formula, space group, case, functional, remark, result
amorphous HfO2 film on amorphous InGaZn4O7, -, model's 37 O atoms bonded to three Hf in the amorphous HfO2 in a stack, PBEsol on HSE06 geometries, atoms' shifts narrowly missed their lab check; one small model of the interface; includes this model's interface dipole, "mean initial-state O 1s core-level shift (CLS), referenced to the average BE inside the a-InGaZn4O7 -0.87 eV; lowest initial-state contribution to the oxygen 1s chemical shift from the mean peak position inside the amorphous InGaZn4O7 -1.25 eV; maximum initial-state O 1s binding energy minus the corresponding average inside the amorphous InGaZn4O7 -0.44 eV"
Ga2O3 in the amorphous state, -, "O atom (bonded to 3 Ga; to 4 Ga without the defect; 1.72 Å from the defect) at an O vacancy (charge +2; the missing O was bonded to 3 Ga; nearest metals Ga at 2.1 Å, Ga at 2.1 Å, Ga at 2.3 Å, Ga at 2.7 Å and Ga at 3.1 Å)", r2SCAN, such values missed their lab check; a learned potential made the glass, NQCC C_Q for ¹⁷O 5.45 MHz; asymmetry parameter η of the electric field gradient tensor 0.24
Mg-substituted m-phase Hf0.5Zr0.5O2 (P21/c) with a Mg cation fraction of 3.12% and a compensating O-vacancy fraction of 1.56%, -, "lattice-matched to the polar phase's (001) plane under +2% biaxial strain, own minimum-energy orientation, cation disorder from a single Zr16Hf15MgO63 SQS", r2SCAN+rVV10, -, "volume per cation 34.77 Å3; average in-plane stress (positive = tensile, negative = compressive) 0.0 GPa"
GaN, -, "titanium at an interstitial site (Ti(i)), charge +1, spin 3/2, about C3v symmetry, nucleus: N with 4 Ga at 1.96 to 2.03 Å and 1 Ti at 2.38 Å, 2.38 Å from the atom with the most spin, mean of 3 alike", HSE06, the ground state is unsure, spin-up minus spin-down p occupation in the atom's PAW sphere 0.012 electrons
bare Cu(111), -, "reaction Hf(NMe2)4 → C8H23HfN4* + H* (by C-H scission; Hf(NMe2)4 = tetrakis(dimethylamido)hafnium) at a full inhibitor layer of 3-hexyne (bound by hexyne → C6H9* + ½ H2; 2.7 per nm²), 1.48 nm² cell", rev-vdW-DF2//r2SCAN+rVV10, "not checked against measurements; a product has no bond to the surface, and might desorb; the inhibitors move aside, over an unknown barrier", "reaction energy to the adsorbed products, relative to the separated reactants 0.90 eV"
Si, "Fd-3m, cubic", "(110) biaxial tension, equal in-plane strains, zero out-of-plane normal stress", r2SCAN, not checked against measurements, theoretical biaxial strength at the first true-stress peak 18.7 GPa; in-plane equibiaxial strain ΔL/L0 at the stress peak 18 %; theoretical strength as a fraction of the biaxial elastic modulus 0.084
ZrCl4 adsorbed on bare rutile TiO2(110), -, "coverage 0.87 per nm², intact", HSE06-D3//r2SCAN+rVV10, "not checked against measurements; depends on the slab's thickness; at best metastable, as a reacted form is lower in r2SCAN+rVV10", binding energy to the surface (negative if bound) -2.59 eV
amorphous InGaZnO4 cooled from the melt at 3 K/ps, -, "Ga atom (bonded to 4 O; 3.95 Å from the defect) at an O vacancy holding one H (charge -1; as H on metal; the missing O was bonded to 2 Ga and 1 Zn; nearest metals Zn at 1.4 Å, Ga at 1.4 Å, Ga at 2.0 Å, Zn at 3.4 Å and Zn at 3.7 Å)", r2SCAN, "not checked against measurements; a learned potential made the glass; it may ionize in a larger cell; metals trap two of the electrons, and in HSE06 such forms are almost never as stable as charge +1; without the cell's charged background, about 0.2 eV higher per unit of positive charge; with the core hole its sign may differ", initial-state contribution to the Ga 1s binding energy shift from the average over Ga atoms in the defect-free film 0.01 eV; initial-state gallium 1s core-electron binding energy minus that of the same atom without the defect 0.12 eV
alpha-cristobalite SiO2 (101) surface carrying 4.9 × 10¹⁴ single silanols/cm², -, "band of the Hf-O stretch of OH bonded to Hf (mixed with the motion of the slab's own bonds; the highest in wavenumber of 3 such; one mode per cell) at the reacting site before the step Hf-O-H* + HfCl4 → Hf-O-HfCl3* + HCl (earlier: HfCl4 binds at O-H and loses Cl as HCl, then H2O replaces the grafted group's Cl with OH, releasing HCl (three times)), lateral cell size 1.6 nm²", PBEsol, "not checked against measurements; less sure, as it couples to atoms that were held; rough, from few k-points", "infrared intensity per cell, sum of the two in-plane polarizations 32 km/mol"
"a-MoO3 vs. a-SiO2 substrate pair (the former modeling Mo native oxide with 4.1 OH/nm², the latter with 4.1 OH/nm²)", -, "initial uptake of bis(2,4-dimethylpentadienyl)ruthenium with no inhibitor, P_prec = 10 Pa", transition-state theory on HSE06-D3(BJ)//r2SCAN+rVV10 (no better than guessing on published processes), "r2SCAN+rVV10 missed its lab check on sticking probabilities; first steps on ideal surfaces, not a film's selectivity; one patch of a glass that a learned potential made; the slab has a lower form; this approach missed its lab check on selectivity; uptake on SiO2 is rough; uptake on oxidised Mo is rough", log₁₀ of the uptake-rate ratio of oxidized Mo to SiO2 at 250 °C -4.9; log₁₀ of the uptake-rate ratio of oxidized Mo to SiO2 at 350 °C -4.7
BN, F-43m, "C on B's site, neutral, 1 unpaired electron, 1e20 defects/cm³", HSE06 (partly with r2SCAN force constants) + T-matrix and Boltzmann transport, the same calculation in r2SCAN missed its lab check; leaves out scattering by the defect's spin or reorientation, average defect scattering rate of 3 THz phonons from mass contrast alone 0.00020 ns⁻¹; average defect scattering rate of 4 THz phonons from mass contrast alone 0.00064 ns⁻¹; average defect scattering rate of 6 THz phonons from mass contrast alone 0.0035 ns⁻¹; average defect scattering rate of 8 THz phonons from mass contrast alone 0.012 ns⁻¹; average defect scattering rate of 12 THz phonons from mass contrast alone 0.085 ns⁻¹; average defect scattering rate of 16 THz phonons from mass contrast alone 0.45 ns⁻¹
the aqueous equilibrium [In(H2O)6]³⁺ + C5H7O2⁻ ⇌ [In(C5H7O2)(H2O)4]²⁺ + 2 H2O, -, "ligand, in any protonation state: acetylacetonate", r2SCAN-D4/SMD//B3LYP-D4 with no outer waters, the same calculation in ωB97M-V/SMD missed its lab check; the method's mean absolute error on like measurements is 8.8 log units; a structure keeps a stray imaginary mode, log10 of the complex formation constant at 25 °C 20.2
pristine Ru(0001) against a methylated amorphous SiO2 model of SiOCH bearing 2.8 Si-CH3 and 1.4 OH groups per nm², -, "initial uptake of dicarbonyl(cyclopentadienyl)(ethyl)ruthenium with no inhibitor, P_prec = 10 Pa", transition-state theory on optB88-vdW//r2SCAN+rVV10 (no better than guessing on published processes), "r2SCAN+rVV10 missed its lab check on sticking probabilities; first steps on ideal surfaces, not a film's selectivity; one patch of a glass that a learned potential made; the slab may have a lower form; this approach missed its lab check on selectivity; uptake on Ru(0001) may be too high", log10 of the uptake rate ratio of Ru(0001) to SiOCH at 150 °C 11.5; log10 of the uptake rate ratio of Ru(0001) to SiOCH at 250 °C 9.4; log10 of the uptake rate ratio of Ru(0001) to SiOCH at 350 °C 8.1
"H-terminated Si(001)-(2×1) with a subsurface Sb neighbour (one atom, just below the reaction site)", -, "reaction H* + H* → H2(g) (recombinative desorption) at neighbouring atoms of two dimers in one row (Si-H and Si-H), 2.36 nm² slab cell", transition-state theory on HSE06-D3(BJ)//r2SCAN+rVV10, r2SCAN+rVV10 missed its lab check on barriers; its electronic state is in doubt, "log k (base 10, s⁻¹), 400 °C 2.7; log k (base 10, s⁻¹), 600 °C 5.2; log k (base 10, s⁻¹), 800 °C 6.7; log k (base 10, s⁻¹), 1000 °C 7.8"
monoclinic (P21/c) HfO2 with Al on 6.25% of the cation sites and P on 6.25% of the cation sites, -, "stress-free, one quasi-random Hf28Al2P2O64 cell", r2SCAN+rVV10, -, effective coordination of Al atoms 5.3; average length of bonds to Al 1.917 angstrom; effective coordination of Hf atoms 6.5; average length of bonds to Hf 2.115 angstrom; effective coordination of P atoms 4.0; average length of bonds to P 1.550 angstrom
gas-phase dissociative ionization e⁻ + ZrF4(SMe2) → ZrF3(SMe2)⁺ + F + 2 e⁻, -, -, r2SCAN-D4//ωB97X-D3(BJ), not checked against measurements, 0 K thermochemical threshold energy 12.52 eV
"Al–Ce co-doped polar o-phase HfO2 (Pca2_1) with Al on 6.25% and Ce on 3.12% of cation sites, compensated by vacancies on 1.56% of O sites", -, "fully relaxed, one Hf29Al2CeO63 SQS, uniform shift-across (SA) switching path through Pbcm, O passing through the cation planes", r2SCAN, not checked against measurements; includes an atom's hop to another site, "ferroelectric switching barrier 180.2 meV per formula unit; energy of the switched state relative to the initial state, with the dopant sites unchanged 14.3 meV per formula unit; half the switched polarization along c 77.1 μC/cm2"
"thermal ALD of CoAl on Al/Co-terminated CoAl(110) from Co(EtCp)2, then AlCl3, then H2", -, "doses: 10 Pa for 2 s then 100 Pa for 10 s then 100 Pa for 10 s, with 5 s purges", a mean-field microkinetic model on optB88-vdW//rev-vdW-DF2 (worse than guessing on published processes), "this model missed its lab check; the model has no sink for the precursor's carbon, so any that stays limits growth; no growth of CoAl; that may be false, as this functional puts deposition too far uphill; not yet steady", net growth per cycle (GPC) of Al at 100 °C 0.00 atoms/nm²; net growth per cycle (GPC) of Co at 100 °C 0.0061 atoms/nm²
gaseous BMeF, -, name: fluoro(methyl)boron, CCSD(T)//ωB97X-D3(BJ), not checked against measurements, ionisation energy (vertical) 8.38 eV; EA_v 0.22 eV; adiabatic electron affinity 0.42 eV; VDE (anion) 0.68 eV
aqueous [Fe(C6H5O7)(OH)(H2O)2]⁻, -, "octahedral, sextet, ligand bound by 1 alcohol O and 2 carboxyl O, protonated at carboxyl O; ligand, in any protonation state: citrate", B3LYP-D4/C-PCM with no outer waters, -, highest harmonic frequency 3825 1/cm
pre-reactive complex for the silylation reaction CuCl + SiH2Cl2 → Cu(SiHCl2) + HCl in the gas phase, -, S = 0, PW6B95-D3(BJ)//ωB97X-D3(BJ), not checked against measurements, enthalpy relative to the separated reactants at 298 K -83.3 kJ mol⁻¹
the reaction RuCl4(g) + 4 SiH(CH3)3(g) → Ru(s) + 4 SiCl(CH3)3(g) + 2 H2(g), -, -, rev-vdW-DF2, "this method missed its lab check, putting depositions too far uphill", "electronic energy change of the reaction, ΔE -6.03 eV; reaction free energy at 200 °C with each gas at 1 bar -6.37 eV; reaction free energy at 300 °C with each gas at 1 bar -6.43 eV; reaction free energy at 400 °C with each gas at 1 bar -6.49 eV"
alpha-Al2O3, R-3c, "C on O's site, charge +4, C relaxed off the site, like an interstitial beside a vacancy, no free-carrier scattering, 1e20 defects/cm³", r2SCAN + T-matrix and Boltzmann transport, this method missed its lab check on dopants that give free carriers; the defect's scattering is probably a little low, mean phonon scattering rate at 2 THz due solely to defect-induced IFC changes 3.1 ns⁻¹; mean phonon scattering rate at 3 THz due solely to defect-induced IFC changes 20 ns⁻¹; mean phonon scattering rate at 4 THz due solely to defect-induced IFC changes 110 ns⁻¹; mean phonon scattering rate at 6 THz due solely to defect-induced IFC changes 350 ns⁻¹; mean phonon scattering rate at 8 THz due solely to defect-induced IFC changes 320 ns⁻¹; mean phonon scattering rate at 12 THz due solely to defect-induced IFC changes 300 ns⁻¹
C, "Fd-3m, cubic", "manganese at an interstitial site (Mn(i)), at the energy minimum of the migration path", HSE06, the same calculation in r2SCAN missed its lab check, "P_min (q = 0), lowest principal value of the elastic dipole tensor Pij (P > 0 for expansion) 17.6 eV; intermediate eigenvalue of the elastic dipole tensor in charge state 0 (positive for lattice expansion) 38.2 eV; largest principal value of the elastic dipole tensor in charge state 0 (positive for lattice expansion) 81.6 eV"